Task: estimate the r2SCAN+rVV10 result for Cs3RbTl2I6 in C2/m, no. 12.
Answer: ΔE_hull 37 meV atom⁻¹, cohesion energy 2.77 eV/atom, crystal density 4.59 g/cm3 and ΔEf with SOC -1.353 eV/atom